| Formula | Symmetry | Case | Functional | Remark | Result |
|---|---|---|---|---|---|
| a-InGaZnO (In:Ga:Zn = 2:1:3) | - | Zn atom (bonded to 5 O; 3.51 Å from the defect) at an O vacancy (charge 0; the missing O was bonded to 2 In and 1 Zn; nearest metals In at 1.7 Å, In at 2.2 Å, Zn at 2.4 Å, In at 3.0 Å and In at 3.1 Å) | DFT-r2SCAN | not checked against measurements; a learned potential made the glass; with the core hole its sign may differ | Zn 1s binding energy shift in the initial-state approximation, relative to the Zn mean in the pristine film -0.52 eV; initial-state Zn 1s core-level binding energy shift relative to the same atom in the defect-free structure 0.06 eV |
| GaN | - | complex formed by Ga-site Al and Ga-site Li, charge -1, spin 1/2, about C1 symmetry, nucleus: N with 3 Ga at 1.94 Å, with the most spin | r²SCAN on HSE06 geometries | - | ¹⁴N quadrupole coupling constant e²qQ/h 3.60 MHz; net unpaired spin inside the atomic Voronoi polyhedron 0.712 electrons |
| β-Si₃N₄(0001) with surface densities of 6.0 nm⁻² for NH₂ and 6.0 nm⁻² for NH | - | band of the Si-N stretch of NH2 bonded to Hf and Si (the higher in wavenumber of 2 such; one mode per cell) at the reacting site after the step N-H* + N-Hf(NH2)3* → (N)2Hf(NH2)2* + NH3 (earlier: HfCl4 binds at N-H and loses Cl as HCl, then NH3 replaces the grafted group's Cl with NH2, releasing HCl (three times)), 1.5 nm² per periodic cell | rev-vdW-DF2 | such values missed their lab check in r2SCAN+rVV10; the product may have lower forms | band position (harmonic approximation) 786 cm-1 |
| surface reaction CHCCCHCCHO* + O* ⟶ CHCCCHCCO* + OH* on the Ir(100) slab | - | - | r²SCAN+rVV10//rev-vdW-DF2 | not checked against measurements | ΔE_rxn (species adsorbed separately) -0.01 eV |
| the reaction SiHCl3* → SiCl3* + H* on Si-terminated IrSi(011) (axes b < a < c) precovered with 5.1 F per nm² | - | 1.57 nm² cell | RPBE//rev-vdW-DF2 | any barrier to entering the layer is left out | ETS relative to the gas-phase reactant 1.00 eV |
| gaseous SiH2Et2 | - | name: diethylsilane | G0W0@ωB97X-D3(BJ)//ωB97X-D3(BJ) | - | electron binding energy of occupied level 7, numbered downward from the highest with degenerate levels taken together 15.3 eV; electron binding energy of occupied level 8, numbered downward from the highest with degenerate levels taken together 15.7 eV; electron binding energy of occupied level 9, numbered downward from the highest with degenerate levels taken together 16.9 eV |
| reaction Ti(CH3)2Cp2* → Ti(CH3)2(Cp)* + (Cp)* on Si-terminated C54-TiSi2(111) precovered with 8.8 Si per nm² | - | slab cell with a surface area of 1.82 nm² | harmonic transition-state theory on r²SCAN+rVV10//rev-vdW-DF2 | the same calculation in rev-vdW-DF2 missed its lab check on clean surfaces' barriers; a pose with a barely broken bond is lower; an adsorbed state may be short-lived; the search may have missed a lower arrangement of the layer; may be too fast, as any rise to the separated fragments isn't counted | log10 of the forward rate coefficient in s⁻¹ at 200 °C -0.3; log10 of the forward rate coefficient in s⁻¹ at 300 °C 1.9; log10 of the forward rate coefficient in s⁻¹ at 400 °C 3.5 |
| B_Al in NiAl(100) (Al termination, depth 5.7 Å) | - | - | RPBE on rescaled rev-vdW-DF2 geometries | the same calculation in rev-vdW-DF2 missed its lab check on pure metals; the clean slab may be magnetic | substitutional impurity formation energy (μ_B set by gaseous BH₃ minus 3/2 H₂, μ_Al by bulk solid Al) 1.37 eV |
| intermediate of the gas-phase ligand exchange Ir(acac)(cod) + Al(CH3)2Cl → Ir(cod)Cl + Al(acac)(CH3)2 | - | singlet, with both the old and the new bonds; acac: acetylacetonate, cod: 1,5-cyclooctadiene | PW6B95-D3(BJ)//ωB97X-D3(BJ) | not checked against measurements | ΔH_298 with respect to the isolated reactants -92.8 kJ mol⁻¹ |
| hydroxylated monoclinic-phase HfO₂ (-111), OH site density 2.3 per nm² terminal plus 2.3 per nm² bridging | - | reaction O-H* + V(NMe2)4 → O-V(NMe2)3* + HNMe2 (first ligand exchange), in-plane supercell area 1.31 nm² | rev-vdW-DF2//r²SCAN+rVV10 | not checked against measurements | binding energy before reaction (negative if bound) -1.08 eV; energy of the separated products relative to the separated reactants -1.19 eV; reaction energy from separated reactants to separated products, best site found -2.19 eV; energy of reaction from isolated reactants to adsorbed products, before any product desorbs -1.67 eV; desorption energy of the gas-phase product 0.48 eV |
| Al3Sc | Pm-3m | L12 structure, under a constant hydrostatic pressure of 8 GPa, in tension along [100], other stresses relaxed, stress and strain counted from the hydrostatic state | DFT-r2SCAN | past the first instability in r2SCAN | tensile stress (true) at 32.5% extension 26.7 GPa; tensile stress (true) at 35% extension 26.5 GPa; tensile stress (true) at 37.5% extension 26.4 GPa; tensile stress (true) at 40% extension 26.4 GPa; tensile stress (true) at 42.5% extension 26.4 GPa; tensile stress (true) at 45% extension 26.4 GPa |
| Mo | No. 229 | ordered Mn-for-Mo substitution (1 per 16 Mo sites), Mo₁₅Mn cell in Pm-3m, no net charge, uniaxial-stress tension in [100], other stress components zero | DFT-r2SCAN | - | total magnetisation of a 16-atom cell strained 12.5% in tension 2.97 μ_B; total magnetisation of a 16-atom cell strained 13.4% in tension 2.95 μ_B; total magnetisation of a 16-atom cell strained 15% in tension 2.95 μ_B; total magnetisation of a 16-atom cell strained 17.5% in tension 3.11 μ_B |
| amorphous In-Ga-Zn oxide (In:Ga:Zn = 5:1:6) | - | Zn atom (bonded to 4 O at 1.94 to 2.17 Å), defect-free, quenched sample 7 | r²SCAN with semicore states | such values missed their lab check; a learned potential made the glass; the sign means little, as η is near 1 | ⁶⁷Zn NMR quadrupolar coupling parameter C_Q 26.0 MHz |
| interstitial H near the interface of SiO2 on GaN(1-100) | - | 0.1 Å into the amorphous SiO2 from interface 1, bonded to 1 N at charge +1, bonded to 1 N at charge -1 | TASK | one site in one model; shallow levels aren't counted; the H stays a proton, with its electrons on the stack's own atoms; its depth differs with its charge | q(EF = E_VBM), GaN 1 e; stable charge q at the GaN conduction-band edge Fermi level position -1 e |
| a-InGaZnO (In:Ga:Zn = 10:1:1) | - | metal with a share of the trapped electrons at an O vacancy (charge 0) | DFT-r2SCAN | such values missed their lab check; a learned potential made the glass; some sites may ionize in a larger cell; some sites aren't minima in HSE06; some sites include a lasting rearrangement of the glass | arithmetic mean of the unsigned ⁷¹Ga quadrupole couplings C_Q (eQV_zz/h) at 7 such gallium sites 14.3 MHz; min abs(C_Q) of ⁷¹Ga for 7 sites with Ga as that atom 8.2 MHz; max abs(C_Q) of ⁷¹Ga for 7 sites with Ga as that atom 18.7 MHz; 1σ dispersion of the absolute quadrupole coupling constant C_Q of gallium-71 over 7 sites occupied by gallium 4.0 MHz |
| zircon-type HfSiO₄ | - | Hf-site vanadium, charge -2, spin 3/2, about C2v symmetry, nucleus: O with 1 Si at 1.60 Å, 1 Hf at 2.16 Å and 1 V at 2.22 Å, 2.22 Å from the atom with the most spin, mean of 2 alike | DFT-HSE06 | - | PAW-sphere p spin population of the atom 0.002 electrons |
| amorphous In-Ga-Zn oxide (In:Ga:Zn = 3:2:1) | - | Ga atom (bonded to 4 O; 3.69 Å from the defect) at interstitial H (charge -1; as a hydroxyl; nearest metals In at 2.6 Å, Zn at 2.6 Å, In at 2.7 Å, Ga at 2.8 Å and Ga at 3.0 Å) | DFT-r2SCAN | such values missed their lab check; a learned potential made the glass; it may ionize in a larger cell; metals trap two of the electrons, and in HSE06 such forms are almost never as stable as charge +1 | C_Q (e²qQ/h) of ⁷¹Ga 16.0 MHz; quadrupole asymmetry parameter η 0.47 |
| GaAl3P4 | P-43m | Pt on Al's site, an ordered alloy | DFT-HSE06 | - | emission FWHM at 300 K for hole capture in charge state -1 0.27 eV |
| VN | No. 187 | chlorine trapped by the nitrogen vacancy, 6 V and 8 N around the Cl atom, energy to form the vacancy counted, Cl₂ gas as the Cl source, removed N placed in a pure N reservoir | PBEsol on rescaled r²SCAN geometries | not checked against measurements | solution energy without ZPE correction 4.03 eV; E_sol incl. r2SCAN ZPE 4.10 eV |
| α-cristobalite SiO2(101) with 4.9 single silanols per nm² | - | band of the bend of OH bonded to Si (mixed with the Si-O stretch of OH bonded to Si; motion of the slab's own bonds; one mode per cell) at the reacting site after the step Hf-O-H* + SiMe3(NMe2) → Hf-O-SiMe3* + HNMe2 (earlier: HfCl4 binds at O-H and loses Cl as HCl, then H2O replaces the grafted group's Cl with OH, releasing HCl (three times)), 1.6 nm² cell | r²SCAN+rVV10 | not checked against measurements; the product may have lower forms | infrared band strength per cell for out-of-plane polarisation 0.0 km/mol |
| the reaction AlH(CH3)2* → Al(CH3)2* + H* on Al-terminated γ-TiAl(110) precovered with 7.3 I per nm² | - | 1.37 nm² cell | harmonic transition-state theory on rev-vdW-DF2 | this method missed its lab check on clean surfaces' barriers; the surface itself rearranges; the layer rearranges into a lower form than its reference; an adsorbed state may be short-lived; the layer has a lower arrangement that the search missed; counts from the reactant's rearranged layer; the search may have missed a lower arrangement of the layer; may include a further rebuilding of the surface; the barrier may be too low, as DFT didn't follow the whole path | log10 of the forward rate coefficient in s⁻¹ at 200 °C 8.4; log10 of the forward rate coefficient in s⁻¹ at 300 °C 9.1; log10 of the forward rate coefficient in s⁻¹ at 400 °C 9.6; lg(k_rev/s⁻¹) at 300 °C, site-normalised, unit coverages 0.6 |
| an extra Ag atom in organosilicate glass (SiCOH) with one methyl group to each Si | - | charge -1, mean over cells' lowest sites | DFT-r2SCAN | the glass is a bond-switching model | net Bader charge of Ag 0.05 e; net magnetic moment (spin) 0.0 μ_B |
| (OH + H)/Si₀.₅Ge₀.₅(100) (Si–OH and Ge–H on each dimer, alternate sides of the row) | - | O atom (in O3Ru; bonded to Ru) of reacted RuO4 (split into O2Ru (on Ge and Si), O (on Si) and O (on Ge and Si)), at a coverage of 0.82/nm² | r²SCAN ΔSCF on r²SCAN+rVV10 geometries | not checked against measurements; one random arrangement of the alloy; other products may be lower | initial-state contribution to the oxygen 1s chemical shift from oxygen bonded to ruthenium in RuO₄ vapour -1.65 eV |
| Ge(100)-(2×1), with one H on each dimer atom | - | etch step (*Ge)2(*GeH)Ge• + Br2(g) → (*Ge)2(*GeH)GeBr + Br(g) (the dangling bond taking Br from Br2), 1.28 nm² cell | r²SCAN+rVV10 | not checked against measurements; other bonds change too; without the halogen atom's spin-orbit coupling | ΔE_rxn with reactants and products at infinite separation -1.11 eV; ΔE_rxn from isolated reactants to adsorbed products (before desorption) -2.33 eV |